Calculated properties

Compound  System  Functional  Remark  Binding energy (positive if bound) relative to interstitial H 7.0 Å into the 4H-SiC (Fermi level at the CBM of 4H-SiC) [eV]
C on Si's site with added H near the interface of SiO2 on the polar faces of 4H-SiC  5.8 Å into the 4H-SiC from interface 1, the Si face, (0001), of 4H-SiC against SiO2  r2SCAN  one site in one model; not checked against measurements  1.09